Calculations on the (11-25)[1-100] symmetric tilt grain boundary in hcp Zr with r2SCAN meta-GGA (remark: not checked against measurements; r2SCAN puts another bulk phase lower; the work of separation may be too high; may not be converged; may depend on the cell's size; the boundary is a wide layer) yield a W_sep of 3.20 J/m2.
Calculations on the Pd3Si-terminated Fe2P-type Pd2Si(0001) / 7.4 O atoms per nm² / Pd3Si2-terminated Fe2P-type Pd2Si(0001) junction (written bottom/top, close-packed rows ∥, the two leads aligned with each other) with r2SCAN meta-GGA (remark: this method missed its lab check; an idealized interface; the parted faces rebuild; a lower structure may exist) yield a W_sep at the weakest cut of 1.99 J/m2.
With r2SCAN meta-GGA, we obtain for the Σ11 (332)[1-10] symmetric tilt grain boundary in rock-salt HfN (remark: not checked against measurements; the cut leaves faces that lie above the crystal's plain ones; may depend on the cell's size) a W_sep of 3.65 J/m2.
Calculations on the L10 TiAl(101) / 2.9 O atoms per nm² / L10 TiAl(101) junction (written bottom/top, close-packed rows ∥, the two leads aligned with each other) with DFT (PBEsol) (remark: the same calculation in r2SCAN missed its lab check; an idealized interface) yield a W_sep at the weakest cut of 3.28 J/m2.
Calculations on the Ti-terminated C49 TiSi2(010) / 8 Cl atoms per nm² / Si2-terminated C49 TiSi2(010) junction (stacking from bottom to top, close-packed rows parallel) with RPBE (remark: the same calculation in r2SCAN missed its lab check; an idealized interface; a small or negative work is unsure) yield a W_sep at the weakest cut of 0.02 J/m2.
With RPBE, we obtain for the bcc molybdenum (001) junction containing 6.7 fluorine atoms per square nanometre at the interface (stacking from bottom to top, close-packed rows parallel) (remark: the same calculation in r2SCAN missed its lab check; an idealized interface) a W_sep at the weakest cut of 2.23 J/m2.